First-principles data

Within mBEEF, the Pt3S4Te2 (010) surface (space group C2/m, no. 12) (film 11.3 angstroms in thickness) is found to have a workfunction of 5.76 eV.

the WIr5Al4 (101) surface (space group P4/mmm, no. 123) (film 11.4 angstroms in thickness) was studied in SG4, where its workfunction equals 4.02 eV.

Within HSE06, the (110) surface of NiCuTe (space group F-43m) (10.2 Å film) (remark: doubtful) is found to have a workfunction of 5.03 eV.

The (001) surface of NbGa (space group I41/amd) (4.9 Å film) was studied in LDA, where its workfunction equals 4.03 eV.